Simulation summary

When tetragonal actinium manganese nitride AcMnN2 (space group I-42d, tetragonal) is calculated with r²SCAN, the first-stage gravimetric N2 release capacity is 4.5 %.